Simulation summary

* transition structure for forming WCl5 and CH3Cl from WCl6 and CH3 by gas-phase abstraction, doublet path: ωB97X-D3(BJ) W-Cl distance (breaking bond) 2.27 Å, Mayer bond order (MBO) of the W–Cl bond being broken 1.14, r(C–Cl) for the bond being formed 2.74 Å, Mayer bond order of the developing carbon–chlorine bond 0.11
* InGaZnO4 (amorphous, low density, 5.53 g/cm³), Ga atom (bonded to 5 O; 3.78 Å from the defect) at interstitial H (charge -1; as H on metal; nearest metals Ga at 1.6 Å, Zn at 2.0 Å, Ga at 2.6 Å, Zn at 3.1 Å and In at 3.2 Å): LAK on r²SCAN geometries (remark: such values missed their lab check; a learned potential made the glass; usually not the lowest form at this charge) C_Q(⁷¹Ga) 9.7 MHz
* gas-phase reaction CH3NCH2 → CH2NCH2 + H: a collision-limit estimate on PBE0-D3(BJ) with Lindemann falloff (remark: not checked against measurements) log10(k_max / s⁻¹) at 300 °C in 100 Pa N2, with k_max an upper bound on the rate constant -15.4
* fluorinated ZnO(10-10) in the wurtzite structure, 11.9×10¹⁴ F/cm², reaction Zn* + 2 F* + 2 NH3(g) → Zn vacancy + ZnF2(NH3)2(g) at a top Zn atom (originally bonded to 4 F and 1 O), 1.34 nm² cell: rev-vdW-DF2//r²SCAN+rVV10 (remark: not checked against measurements; the surface is metastable, as it has a lower form) overall ΔE per removed atom 0.66 eV
* Si(111)/SiO2 interface, Si dangling bond (backed by three Si, a centre of the Pb family) near the interface, 1.1 Å into the Si from interface 1, Fermi level at the VBM of Si, against H2 molecules: HISS (remark: one site in one model; not checked against measurements) formation energy of the defect in charge state +1 relative to the same site passivated by hydrogen 0.93 eV, formation energy of the defect in charge state 0 relative to the same site passivated by hydrogen 1.17 eV, formation energy of the defect in charge state -1 relative to the same site passivated by hydrogen 2.58 eV
* CH3C* dissociation to CH3* and C* over Si-terminated tetragonal MoSi2 (112): rev-vdW-DF2 (remark: not checked against measurements; the surface itself rearranges) ΔE_rxn (species adsorbed separately) 0.51 eV
* gas-phase dissociation 4-MeC6H4NH2⁺ → C7H8N⁺ (SMILES Cc1ccc([NH])cc1) + H, parent molecule: 4-methylaniline: ωB97M-V//ωB97X-D3(BJ) (remark: not checked against measurements) E_diss at 0 K 4.09 eV
* single adatom of Ru at a step of type A (square microfacet) on Ni(111): r²SCAN+rVV10 (remark: this method missed its lab check on barriers) activation energy for adatom hopping on the upper terrace 0.058 eV, migration barrier along the step bottom, by hopping 0.419 eV, barrier for adatom descent by rolling over the step edge, from the upper-edge site 0.750 eV, Ehrlich–Schwoebel barrier for hopping (step-descent saddle energy minus terrace saddle energy) 0.778 eV, push-out barrier for step descent, from the upper edge 0.180 eV, Ehrlich–Schwoebel barrier for exchange (step-descent saddle energy minus terrace saddle energy) 0.209 eV
* WSe2 (2H polytype, P63/mmc) containing 6.7×10²⁰ As atoms per cm³ on 2.08% of its Se lattice sites, bulk layered crystal, periodic array of neutral dopants, at the undoped r2SCAN+rVV10 lattice, no spin-orbit coupling: r²SCAN on r²SCAN+rVV10 geometries (remark: the same calculation in HSE06 missed its lab check; the sampled k-points may miss some valleys) hole conductivity effective mass 0.892 m_0, plasma energy Ep without background dielectric screening 1.02 eV
* wurtzite Al0.75Sc0.25N containing 12.5 at.% gadolinium relative to total cations, stress-free, one quasi-random Al30Sc12Gd6N48 cell, single domain: r2SCAN (remark: not checked against measurements) elastic tensor component C11 269 GPa, elastic tensor component C12 140 GPa, elastic tensor component C13 123 GPa, elastic tensor component C33 211 GPa, elastic tensor component C44 91 GPa
* otherwise hydrogen-terminated Si(001) 2x1 surface, reaction SiH2CH3* + H* → SiH2* + CH4(g) (elimination from an adsorbed fragment; the group's CH3 leaves with the other site's H) at the two atoms of one dimer (Ge-SiH2CH3 and Ge-H), 2.36 nm² cell: rev-vdW-DF2//r²SCAN+rVV10 (remark: not checked against measurements; the path's product lies well above the lowest) energy of reaction to the separated products 1.52 eV, ΔEr to the adsorbed product state, prior to desorption 1.42 eV, desorption energy E_des (gaseous product) 0.10 eV
* amorphous In-Ga-Zn oxide (In:Ga:Zn = 4:1:1), In atom (bonded to 5 O; 3.68 Å from the defect) at an O vacancy holding one H (charge -1; as H on metal; the missing O was bonded to 3 In and 1 Ga; nearest metals In at 2.2 Å, In at 2.2 Å, Ga at 2.6 Å, In at 2.9 Å and In at 3.0 Å): LAK on r²SCAN geometries (remark: such values missed their lab check, which had only other elements; a learned potential made the glass; metals trap two of the electrons, and in HSE06 such forms are almost never as stable as charge +1; includes a lasting rearrangement of the glass) ¹¹⁵In quadrupolar coupling constant C_Q 282 MHz